Computed values

- Li2BeSnSe4 (I-4): TM volume 22.4 Å^3/atom